{"compound": "ReMg2LiN4", "space_group": "Pmn21, No. 31", "system": "at T = 300 K", "method": "DFT-r2SCAN", "lattice thermal conductivity (kL) [W/(m K)]": 16, "isotopically pure lattice thermal conductivity [W/(m K)]": 16, "lattice thermal conductivity κL for 100 nm grains [W/(m K)]": 8.9, "phononic thermal diffusivity [mm²/s]": 6.8, "CV/V [MJ/(m³ K)]": 2.32, "anharmonic phonon line width in % of frequency (heat-capacity-weighted average)": 1.1}